Calculated properties

Formula & Space group & Case & Functional & Result \\
\hline
cubic intermetallic MoMnFeAl & No. 216 & (110) slab, film thickness 6.1 Å & DFT-PBEsol & mean nearest-neighbour distance 2.460 Å; film thickness (nucleus to nucleus) 4.484 Å; closest atom–atom distance 2.401 Å \\
hexagonal yttrium palladium zinc silicide (Y$_3$PdZn$_3$Si$_2$) & No. 189 & (10$\bar{1}$0) slab, film thickness 5.9 Å & DFT-r2SCAN & mean nearest-neighbour distance 2.704 Å; film thickness (nucleus to nucleus) 4.860 Å; closest atom–atom distance 2.569 Å \\
tetragonal yttrium scandium nitride (YScN$_2$) & No. 141 & (001) slab, film thickness 11.6 Å & DFT-HSE06 & mean nearest-neighbour distance 2.240 Å; film thickness (nucleus to nucleus) 9.434 Å; closest atom–atom distance 2.093 Å \\
LaRhPF & P4/nmm & (100) surface, 5.8 Å film & DFT-r2SCAN & mean nearest-neighbour distance 2.371 Å; film thickness (nucleus to nucleus) 4.884 Å; closest atom–atom distance 2.244 Å \\
trigonal Hf$_2$ZrC$_2$N & No. 156 & (11$\bar{2}$0) slab, film thickness 9.8 Å & DFT-r2SCAN & mean nearest-neighbour distance 2.187 Å; film thickness (nucleus to nucleus) 8.117 Å; closest atom–atom distance 2.116 Å \\
monoclinic intermetallic Pt$_8$PdAl$_2$ & No. 12 & (100) slab, film thickness 13.3 Å & DFT-r2SCAN & mean nearest-neighbour distance 2.588 Å; film thickness (nucleus to nucleus) 12.13 Å; closest atom–atom distance 2.480 Å \\
orthorhombic intermetallic CaZn$_2$GaAl & No. 44 & (100) slab, film thickness 6.1 Å & DFT-r2SCAN & mean nearest-neighbour distance 2.626 Å; film thickness (nucleus to nucleus) 4.351 Å; closest atom–atom distance 2.430 Å \\
BaMgAuGa2 & Imm2 & (100) surface, 8.9 Å film & DFT-r2SCAN & mean nearest-neighbour distance 2.807 Å; film thickness (nucleus to nucleus) 6.839 Å; closest atom–atom distance 2.627 Å \\
HfO2 & Pmn21 & (100) surface, 6.8 Å film & DFT-HSE06 & mean nearest-neighbour distance 1.977 Å; film thickness (nucleus to nucleus) 5.444 Å; closest atom–atom distance 1.939 Å \\
tetragonal francium copper fluoride (FrCuF$_3$) & No. 140 & (100) slab, film thickness 13.3 Å & DFT-r2SCAN & mean nearest-neighbour distance 2.100 Å; film thickness (nucleus to nucleus) 12.15 Å; closest atom–atom distance 1.813 Å \\
tetragonal intermetallic IrAl$_3$ & No. 136 & (100) slab, film thickness 16.3 Å & DFT-r2SCAN & mean nearest-neighbour distance 2.439 Å; film thickness (nucleus to nucleus) 14.82 Å; closest atom–atom distance 2.362 Å \\
Si2CGe & C2/m & (010) surface, 8.8 Å film & DFT-PBEsol & mean nearest-neighbour distance 1.934 Å; film thickness (nucleus to nucleus) 8.294 Å; closest atom–atom distance 1.363 Å \\
CdHg4Se2Te3 & I-4m2 & (100) surface, 9.0 Å film & DFT-r2SCAN & mean nearest-neighbour distance 2.690 Å; film thickness (nucleus to nucleus) 7.720 Å; closest atom–atom distance 2.599 Å \\
tetragonal strontium iridium arsenide (SrIr$_2$As$_2$) & No. 139 & (100) slab, film thickness 6.1 Å & DFT-r2SCAN & mean nearest-neighbour distance 2.594 Å; film thickness (nucleus to nucleus) 4.517 Å; closest atom–atom distance 2.355 Å \\
rhombohedral gadolinium copper oxide (GdCuO$_2$) & No. 166 & (11$\bar{2}$0) slab, film thickness 5.4 Å & DFT-PBEsol & mean nearest-neighbour distance 1.890 Å; film thickness (nucleus to nucleus) 3.364 Å; closest atom–atom distance 1.782 Å \\
Ti2Ir3Sn2 & R3m & (11-20) surface, 4.4 Å film & DFT-r2SCAN & mean nearest-neighbour distance 2.502 Å; film thickness (nucleus to nucleus) 2.876 Å; closest atom–atom distance 2.398 Å \\
rhombohedral intermetallic Ir$_2$Cu$_3$ & No. 166 & (10$\bar{1}$1) slab, film thickness 4.6 Å & DFT-r2SCAN & mean nearest-neighbour distance 2.452 Å; film thickness (nucleus to nucleus) 4.106 Å; closest atom–atom distance 2.427 Å \\
tetragonal intermetallic Hf$_2$TiNi & No. 123 & (110) slab, film thickness 4.4 Å & DFT-r2SCAN & mean nearest-neighbour distance 2.557 Å; film thickness (nucleus to nucleus) 2.259 Å; closest atom–atom distance 2.501 Å \\
TaSe2 & P-6m2 & sheet, 4 layers & r2SCAN+D3(BJ) & mean nearest-neighbour distance 2.592 Å; distance between the outermost atomic planes 22.59 Å; mean interlayer spacing ⟨d⟩ 6.422 Å \\
(100)-oriented CFe2SiU surface & Cmcm, #63 & film thickness 3.7 Å & DFT-PBEsol & mean nearest-neighbour distance 1.981 Å; film thickness (nucleus to nucleus) 2.644 Å; closest atom–atom distance 1.754 Å \\
Ru5Rh & R32 & (10-10) surface, 6.7 Å film & DFT-r2SCAN & mean nearest-neighbour distance 2.550 Å; film thickness (nucleus to nucleus) 5.330 Å; closest atom–atom distance 2.514 Å \\
Ga3Al2N2Sb3 & Cm & (010) surface, 7.7 Å film & DFT-r2SCAN & mean nearest-neighbour distance 2.186 Å; film thickness (nucleus to nucleus) 7.262 Å; closest atom–atom distance 1.835 Å \\
AuAsTe & - & (010) slab, film thickness ~8 Å, plane indexed on the ordered lattice, P replacing the outermost As atoms & DFT-PBEsol & mean nearest-neighbour distance 2.490 Å; distance between the outermost atomic planes 7.098 Å; nearest-neighbour separation between a substitutional atom and the host film 2.341 Å \\
MnCo3Al2 & P4/mmm & (101) surface, 8.0 Å film & DFT-PBEsol & mean nearest-neighbour distance 2.400 Å; film thickness (nucleus to nucleus) 7.022 Å; closest atom–atom distance 2.375 Å \\